First-principles data

Crystal & Space group & Case & Functional & Remark & Result & measured \\
\hline
HgAl$_{2}$SeTe$_{3}$ & P1 & substitutional Sb on the Se site (Sb$_{Se}$), sublattice concentration 1/5 & vdW-DF-cx & - & total spin magnetic moment of the cell 1 Bohr magnetons; maximum local spin moment 0.577 Bohr magnetons & - \\
Cr2GaC & R-3m & (11-20) surface, 8.5 Å film & LDA & doubtful: it includes the strain energy of another functional's geometry & E$_{surf}$ 2.83 J/m2 & - \\
ScRhAu$_{2}$ & P4/mmm & substitutional Lu on the Sc site (Lu$_{Sc}$), sublattice concentration 1/8 & r²SCAN-L & - & average DOS within approximately ±0.4 eV of the Fermi level 0.181 states/eV per atom & - \\
Zr3Cr2N5 & C2/m & - & HSE06 & - & average DOS within approximately ±0.2 eV of the Fermi level 0.259 states/eV per atom; spin polarization near the Fermi level -0.30 %; maximum local spin moment 2.409 Bohr magnetons & - \\
Hf3IrAl3Si2 & P-62m & (10-10) surface, 11.3 Å film & r²SCAN & - & average DOS within approximately ±0.2 eV of the Fermi level 0.505 states/eV per atom & - \\
MnB$_{2}$ & C2/m & - & r²SCAN & - & a-axis lattice constant 5.075 Å; b-axis lattice constant 2.930 Å; c lattice constant 6.293 Å; ρ 5.643 g/cm3; mean nearest-neighbour (NN) spacing 1.854 Å; mean separation ⟨d⟩ between manganese and its 10 closest neighbors 2.146 Å & MnB2 (hexagonal, P6/mmm): density = 5.3 g/cm³ (298 K) \\
TaSi$_{2}$ & P3$_{1}$12 & substitutional Zn on the Si site (Zn$_{Si}$), sublattice concentration 1/18 & r²SCAN+rVV10 & - & average DOS within approximately ±0.4 eV of the Fermi level 0.264 states/eV per atom & - \\
K2NiF4 & I4/mmm & (001) surface, 13.0 Å film & r²SCAN & not the ground state & magnetization M 0.29 Bohr magnetons per atom & - \\
UCu2Ge2 & I4/mmm & (100) surface, 7.9 Å film & optB86b-vdW & - & average DOS within approximately ±0.2 eV of the Fermi level 1.763 states/eV per atom; spin polarization near the Fermi level 28.62 %; maximum local spin moment 2.631 Bohr magnetons & - \\
Ti$_{5}$Se$_{4}$ & I4/m & - & LAK & - & average DOS within approximately ±0.4 eV of the Fermi level 0.732 states/eV per atom & - \\
6H-ZnS & - & - & PBEsol & - & calculated widest DOS gap near the Fermi level E$_{F}$ 2.112 eV; calculated ε(lowest unoccupied) − ε(highest occupied) 2.112 eV & band gap = 3.84 eV (6H) \\
Sc$_{5}$Sn$_{3}$ & P6$_{3}$/mcm & substitutional Ge on the Sn site (Ge$_{Sn}$), x_Ge = 8.33% & r²SCAN & - & average DOS within approximately ±0.4 eV of the Fermi level 0.660 states/eV per atom & - \\
stibnite Sb$_{2}$S$_{3}$ & - & substitutional Cu on the Sb site (Cu$_{Sb}$) (5-fold site), sublattice concentration 1/16 & rVV10 & - & calculated widest DOS gap near the Fermi level E$_{F}$ 0.844 eV; calculated ε(lowest unoccupied) − ε(highest occupied) 0.044 eV & undoped Sb2S3 (orthorhombic, Pnma): band gap = 1.72 eV (298 K, direct) \\
KInO$_{2}$ & P6$_{3}$/mmc & - & PBEsol & without LO-TO splitting & highest phonon wavenumber at q = 0 (without LO–TO splitting) 495 1/cm & - \\
BaAg$_{2}$InSe$_{4}$ & I-42m & - & PBEsol & without LO-TO splitting & highest phonon wavenumber at q = 0 (without LO–TO splitting) 203 1/cm & - \\
ZnReF6 & R-3 & (11-20) surface, 5.2 Å film & SevenNet-l3i5 (machine-learned potential) & - & E$_{surf}$ 0.63 J/m2 & - \\
HfFeGe & P4/nmm & neutral native Hf interstitial (Hf$_{i}$), periodic cell with 24 atoms & r²SCAN & doubtful: the average over energy may be far from the value at the Fermi level itself, and can even change the other way & average DOS within approximately ±0.4 eV of the Fermi level 0.513 states/eV per atom & - \\
In$_{3}$AlGa$_{2}$P$_{6}$ & Cm & - & PET-MAD-S 1.6 (machine-learned potential) & - & volume per atom 22.9 Å^3/atom & - \\
LiBa2ReN4 & P21/m & W substituting for Re, 25% W & HISS & doubtful & calculated widest DOS gap near the Fermi level E$_{F}$ 1.869 eV & - \\
GeSi13C2 & Cm & neutral O interstitial, 32-atom cell & rSCAN & - & average DOS within approximately ±0.4 eV of the Fermi level 0.076 states/eV per atom & - \\
Cd$_{2}$Hg$_{2}$SSe$_{3}$ & R3m & substitutional Br on the Se site (Br$_{Se}$) (next to 3 Cd and 1 Hg), sublattice concentration 1/12 & r²SCAN & - & ΔE$_{sub}$ 0.11 eV & - \\
Hf$_{2}$V$_{3}$Fe(10-10) surface & P6$_{3}$/mmc & 4.4 Å thick layer & HSE06 & - & average DOS within approximately ±0.2 eV of the Fermi level 0.666 states/eV per atom & - \\
Ti$_{5}$Si(100) surface & Cmmm & 7.8 Å thick layer & HISS & doubtful: it includes the strain energy of another functional's geometry & E$_{surf}$ 1.91 J/m2 & - \\
Mn$_{6}$FeCo & P4/mmm & - & PBEsol+DMFT & - & highest long-lived on-site d-electron moment in the paramagnetic (PM) phase 0.696 Bohr magnetons; largest instantaneous d-shell magnetic moment 2.161 Bohr magnetons & - \\